Simulation summary

Calculations on an O atom (bonded to 1 In, 2 Ga and 1 Zn at 1.85 to 2.36 Å) in amorphous In-Ga-Zn oxide (In:Ga:Zn = 3:1:2) (defect-free, quenched sample 6) with HSE06 on r²SCAN geometries (remark: such values missed their lab check; a learned potential made the glass) yield an oxygen-17 quadrupolar coupling C_Q of -2.87 MHz. Calculations on an O atom (bonded to 2 In and 1 Ga; to 2 In and 2 Ga without the defect; 3.22 Å from the defect) at an O vacancy (charge 0; the missing O was bonded to 1 In, 1 Ga and 2 Zn; nearest metals Zn at 1.4 Å, Zn at 1.7 Å, In at 2.3 Å, Ga at 2.7 Å and Ga at 3.1 Å) in amorphous InGaZnO4 (cooled at 3 K/ps) with LAK on r²SCAN geometries (remark: such values missed their lab check; a learned potential made the glass; includes a lasting rearrangement of the glass) yield an oxygen-17 quadrupolar coupling C_Q of 2.54 MHz. With r2SCAN, we obtain for an O atom (bonded to 3 In and 1 Zn; 3.29 Å from the defect) at an O vacancy (charge +2; the missing O was bonded to 1 In and 3 Zn; nearest metals Zn at 2.3 Å, Zn at 2.3 Å, Zn at 2.5 Å, In at 2.5 Å and Zn at 3.0 Å) in amorphous In-Zn oxide (In:Zn = 1:1) (remark: such values missed their lab check; a learned potential made the glass) an oxygen-17 quadrupolar coupling C_Q of 2.20 MHz and an electric field gradient asymmetry parameter of 0.50. With HSE06 on r²SCAN geometries, we obtain for an O atom (of a hydroxyl; neighbours Ga at 1.90 Å (which has 4 O), Ga at 1.97 Å (5 O); H at 0.971 Å; 0.97 Å from the defect) at interstitial H (charge +1; as a hydroxyl; nearest metals Ga at 2.4 Å, Ga at 2.4 Å, Zn at 2.4 Å, Ga at 2.7 Å and Zn at 2.8 Å) in amorphous In-Ga-Zn oxide (In:Ga:Zn = 1:2:1) (remark: such values missed their lab check; a learned potential made the glass; the sign means little, as η is near 1) an oxygen-17 quadrupolar coupling C_Q of -6.40 MHz and an electric field gradient asymmetry parameter of 0.95. With LAK on r²SCAN geometries, we obtain for an O atom (bonded to 2 In, 1 Ga and 1 Zn; 3.45 Å from the defect) at interstitial H (charge +1; as a hydroxyl; nearest metals Ga at 2.3 Å, Ga at 2.3 Å, Zn at 2.7 Å, In at 2.8 Å and Zn at 3.0 Å) in amorphous In-Ga-Zn oxide (In:Ga:Zn = 2:1:2) (remark: such values missed their lab check; a learned potential made the glass) an oxygen-17 quadrupolar coupling C_Q of 3.19 MHz. Calculations on an O atom (bonded to 2 In and 2 Zn; 3.66 Å from the defect) at an O vacancy holding one H (charge +1; as H on metal; the missing O was bonded to 2 In and 2 Zn; nearest metals Zn at 2.0 Å, In at 2.3 Å, Zn at 2.4 Å, In at 2.5 Å and Zn at 2.9 Å) in amorphous phase of In-Ga-Zn-O with 5:1:6 cation stoichiometry with HSE06 on r²SCAN geometries (remark: such values missed their lab check; a learned potential made the glass) yield an oxygen-17 quadrupolar coupling C_Q of 1.78 MHz. With LAK on r²SCAN geometries, we obtain for an O atom (bonded to 3 In; 3.70 Å from the defect) at an O vacancy (charge 0; the missing O was bonded to 3 In; nearest metals In at 1.7 Å, In at 2.0 Å, In at 2.6 Å, Zn at 3.3 Å and In at 3.6 Å) in amorphous phase of In-Ga-Zn-O with 3:1:1 cation stoichiometry (remark: such values missed their lab check; a learned potential made the glass) an oxygen-17 quadrupolar coupling C_Q of 4.07 MHz. Calculations on an O atom (bonded to 1 In and 2 Ga; to 1 In and 3 Ga without the defect; 2.20 Å from the defect) at an O vacancy holding two H (charge +2; as one H on metal and a hydroxyl; the missing O was bonded to 1 In and 2 Ga; nearest metals In at 2.0 Å, Ga at 2.2 Å, Ga at 2.2 Å, Ga at 3.2 Å and In at 3.3 Å) in amorphous In-Ga-O with In:Ga = 1:1 with HSE06 on r²SCAN geometries (remark: such values missed their lab check; a learned potential made the glass; the structure isn't a minimum in HSE06) yield an oxygen-17 quadrupolar coupling C_Q of 4.34 MHz.